* Cs2InBiI6 (space group Fm-3m), -1.5% biaxial strain in the (111) plane: HSE06 hybrid DFT a-axis length 12.60 angstrom, crystallographic density Dx 4.495 g/cm3, mean nearest-neighbor separation 3.351 angstrom, shortest Bi–neighbor distance in the first coordination shell 3.067 angstrom, maximum first-shell Bi–neighbour separation r_max 3.067 angstrom, strain perpendicular to the (111) plane 1.754 %
* Nb2Re2S7Te (space group Pm, monoclinic): r2SCAN+D3(BJ) a-axis length 5.587 angstrom, b-axis length 3.236 angstrom, length of lattice vector c 12.77 angstrom, crystallographic density Dx 6.547 g/cm3, mean nearest-neighbor separation 2.425 angstrom, β (conventional cell) 90.16 deg
* Ga5Al3Te3Se5 (space group P3m1, trigonal), pressurized to 1 GPa: HSE06+D3 a-axis length 3.850 angstrom, length of lattice vector c 32.64 angstrom, crystallographic density Dx 4.784 g/cm3, mean nearest-neighbor separation 2.490 angstrom, shortest Te–neighbor distance in the first coordination shell 2.600 angstrom, maximum first-shell Te–neighbour separation r_max 2.602 angstrom
* Cu2HgSnSTe3 (space group Cm, monoclinic), uniaxial [010] strain of +1%: r2SCAN meta-GGA a-axis length 8.602 angstrom, b-axis length 8.718 angstrom, length of lattice vector c 7.319 angstrom, crystallographic density Dx 6.393 g/cm3, mean nearest-neighbor separation 2.481 angstrom, shortest Hg–neighbor distance in the first coordination shell 2.679 angstrom
* W2Re2Se5Te3 (space group P3m1, trigonal): rev-vdW-DF2 a-axis length 3.386 angstrom, length of lattice vector c 26.70 angstrom, crystallographic density Dx 9.507 g/cm3, mean nearest-neighbor separation 2.603 angstrom
* BaZnCd6 (space group P4/mmm, tetragonal): r2SCAN meta-GGA a-axis length 4.701 angstrom, length of lattice vector c 9.281 angstrom, crystallographic density Dx 7.103 g/cm3, mean nearest-neighbor separation 2.909 angstrom, shortest Zn–neighbor distance in the first coordination shell 2.786 angstrom, maximum first-shell Zn–neighbour separation r_max 2.786 angstrom
* Pd5Si2 (space group C2/c, monoclinic): r2SCAN meta-GGA a-axis length 12.92 angstrom, b-axis length 5.851 angstrom, length of lattice vector c 5.516 angstrom, crystallographic density Dx 9.460 g/cm3, mean nearest-neighbor separation 2.370 angstrom, β (conventional cell) 97.75 deg
* ordered MnGa0.25Al0.75 (space group Pmmm, orthorhombic), AFM, alternating (100) planes: r2SCAN meta-GGA a-axis length 3.932 angstrom, b-axis length 3.940 angstrom, length of lattice vector c 7.191 angstrom, crystallographic density Dx 5.522 g/cm3, mean nearest-neighbor separation 2.660 angstrom
* TaRuAgAl (space group F-43m, cubic): r2SCAN meta-GGA a-axis length 6.311 angstrom, crystallographic density Dx 11.01 g/cm3, mean nearest-neighbor separation 2.733 angstrom
* MoSn2 (space group P6_222, hexagonal): r2SCAN meta-GGA a-axis length 5.516 angstrom, length of lattice vector c 14.26 angstrom, crystallographic density Dx 8.843 g/cm3, mean nearest-neighbor separation 2.840 angstrom
* Pt3TeSe3S2 (space group Cm): GGA-PBEsol a-axis length 11.97 angstrom, b-axis length 3.734 angstrom, length of lattice vector c 8.263 angstrom, crystallographic density Dx 9.168 g/cm3, mean nearest-neighbor separation 2.461 angstrom, β (conventional cell) 96.07 deg
* HfZr2Ni4Ge4 (space group Immm, orthorhombic): r2SCAN meta-GGA a-axis length 3.913 angstrom, b-axis length 6.477 angstrom, length of lattice vector c 12.92 angstrom, crystallographic density Dx 8.988 g/cm3, mean nearest-neighbor separation 2.493 angstrom
* LaNi7O12 (space group Im-3, cubic): r2SCAN meta-GGA a-axis length 7.209 angstrom, crystallographic density Dx 6.574 g/cm3, mean nearest-neighbor separation 1.911 angstrom, shortest La–neighbor distance in the first coordination shell 2.599 angstrom, maximum first-shell La–neighbour separation r_max 2.599 angstrom
* WMoO6 (space group R3m): HSE06 hybrid DFT a-axis length 5.388 angstrom, length of lattice vector c 13.35 angstrom, crystallographic density Dx 5.577 g/cm3, mean nearest-neighbor separation 1.763 angstrom, shortest Mo–neighbor distance in the first coordination shell 1.753 angstrom, maximum first-shell Mo–neighbour separation r_max 1.753 angstrom
* Cd4Hf3SnO12 (space group P-1), +3% uniaxial strain along [001]: r2SCAN meta-GGA a-axis length 5.457 angstrom, b-axis length 5.605 angstrom, length of lattice vector c 8.187 angstrom, crystallographic density Dx 8.593 g/cm3, mean nearest-neighbor separation 2.117 angstrom, shortest O–neighbor distance in the first coordination shell 2.053 angstrom
* CaRhInSn (space group Cmc2_1, orthorhombic), pressurized to 2 GPa: r2SCAN meta-GGA a-axis length 4.364 angstrom, b-axis length 10.51 angstrom, length of lattice vector c 7.546 angstrom, crystallographic density Dx 7.222 g/cm3, mean nearest-neighbor separation 2.766 angstrom, ⟨dNN⟩ (Rh site, 9-fold coordination) 2.857 angstrom